YbV(AsO4)2 in C2/m was studied in r2SCAN+U, where its magnitude of the As quadrupole coupling constant equals 36.0 MHz and its As NQR frequency ν_NQR (highest line) equals 18.0 MHz.

Within r²SCAN, RbK2GdV2O8 in P-3m1 is found to have a magnitude of the K quadrupole coupling constant of 1.01 MHz, a K NQR frequency ν_NQR (highest line) of 0.506 MHz, a Vzz(Gd) of -4.74 ×10²¹ V/m², an electric field gradient asymmetry η at the gadolinium nucleus of 0.00, a magnitude of the Gd quadrupole coupling constant of 146 MHz and a Gd NQR frequency ν_NQR (highest line) of 72.8 MHz.

Within r²SCAN, ScVRu2 intermetallic in P4/mmm, #123 is found to have a magnitude of the V quadrupole coupling constant of 1.04 MHz, a V NQR frequency ν_NQR (highest line) of 0.223 MHz, a Vzz(Ru) of 1.86 ×10²¹ V/m², an electric field gradient asymmetry η at the ruthenium nucleus of 0.00, a magnitude of the Ru quadrupole coupling constant of 20.7 MHz and a Ru NQR frequency ν_NQR (highest line) of 6.22 MHz.

Within r²SCAN, Ca2V2O7 in C2/m is found to have a magnitude of the V quadrupole coupling constant of 5.56 MHz and a V NQR frequency ν_NQR (highest line) of 1.18 MHz.